First-principles data

Formula & Symmetry & Method & Result \\
\hline
Tl3La2NdTe6 & C2/m & r2SCAN+rVV10 & 5d-projected electron count per Nd site in the occupied bands 1.9; 5s-projected electron count per Te site in the occupied bands 1.7; centre of gravity of the occupied Te 5s states with respect to the top of the valence band -10.72 eV; 5p-projected electron count per Te site in the occupied bands 4.5; centre of gravity of the occupied Te 5p states with respect to the top of the valence band -2.23 eV \\
LaBiSe3 & Pnma & r2SCAN+rVV10 & 4p-projected electron count per Se site in the occupied bands 4.6; centre of gravity of the occupied Se 4p states with respect to the top of the valence band -2.19 eV \\
Eu2Mo3O10(SeO3)2·H2O & P2_1/m & DFT (r2SCAN) & 1s-projected electron count per H site in the occupied bands 0.4; centroid of the occupied H 1s PDOS (EF = 0) -6.92 eV; 4p-projected electron count per Se site in the occupied bands 2.1; centroid of the occupied Se 4p PDOS (EF = 0) -4.86 eV; 2p-projected electron count per O site in the occupied bands 4.8; centroid of the occupied O 2p PDOS (EF = 0) -3.00 eV \\
AgCa5 & C2/m & DFT (r2SCAN) & 4d-projected electron count per Ag site in the occupied bands 9.9; centroid of the occupied Ag 4d PDOS (EF = 0) -4.94 eV \\